First-principles data

crystal	space group	case	theory	remark	theoretical E_g^dir [eV]
LiSbTe2(100) surface	P-421m, tetragonal	11.0 Å thick film	rev-vdW-DF2	doubtful: the cell's symmetry or starting geometry may have kept it from a lower structure	0.483